When Mn2Co3Ga [P-3m1, #164] is calculated with GAM, the density of states within about 0.4 eV of the Fermi level is 1.071 states/eV per atom, the spin polarisation near the Fermi level is -13.37 % and the largest spin moment on one atom is 3.087 μB.
When a neutral missing N atom (next to 4 Hf and 2 Nb) in HfNbN2 [Pbcm, #57] (32-atom cell) is calculated with DFT (r2SCAN), the density of states within about 0.4 eV of the Fermi level is 0.314 states/eV per atom.
When YFe4As2 [P4_2/mnm, #136] is calculated with HISS, the density of states within about 0.4 eV of the Fermi level is 0.213 states/eV per atom, the spin polarisation near the Fermi level is -51.57 % and the largest spin moment on one atom is 2.921 μB.
We ran hybrid DFT (HSE06) on a neutral O interstitial in CrAu5 [Cmmm] (24-atom cell) and found that its density of states within about 0.4 eV of the Fermi level is 0.263 states/eV per atom, its spin polarisation near the Fermi level is -14.09 % and its largest spin moment on one atom is 4.069 μB.
We ran hybrid DFT (HSE06) on Cu incorporated on the Ir sublattice (next to 2 In and 10 Ir) in Ir8In [I4/mmm, #139] (1 in 24) and found that its density of states within about 0.4 eV of the Fermi level is 0.737 states/eV per atom.
When a neutral missing Ir atom in HfIr4Al3 [P4/mmm, #123] (32-atom cell) is calculated with MS0, the density of states within about 0.4 eV of the Fermi level is 0.294 states/eV per atom.
We ran DFT (r2SCAN) on Pd substituting for Ir (site 1 of 2) in TaWIr3Co3 [Amm2] (1 in 12) (remark: doubtful: the cells may be in different spin or electronic states, so their differences needn't come from the stated change) and found that its density of states within about 0.4 eV of the Fermi level is 0.504 states/eV per atom and its net spin moment of the cell is 11.27 μB.
When Zn substituting for In (site 1 of 2) in Ca2In3 [Fdd2] (1 in 18) is calculated with r2SCAN+SOC, the density of states within about 0.4 eV of the Fermi level is 0.456 states/eV per atom.
When Zr incorporated on the W sublattice (11-fold site) in WAl3 [C2/m, #12] (25% Zr) is calculated with DFT (PBEsol), the density of states within about 0.4 eV of the Fermi level is 0.353 states/eV per atom.
When a neutral Si vacancy in BaCu2Si [R-3m] (32-atom cell) is calculated with DFT (r2SCAN), the density of states within about 0.4 eV of the Fermi level is 0.450 states/eV per atom.
We ran DFT (LDA) on Hf5Mo5Ge6 [P321] and found that its density of states within about 0.4 eV of the Fermi level is 0.687 states/eV per atom.
When DyCu4In [F-43m, #216] is calculated with DFT (PBEsol), the density of states within about 0.4 eV of the Fermi level is 1.165 states/eV per atom, the spin polarisation near the Fermi level is -78.80 % and the largest spin moment on one atom is 4.749 μB.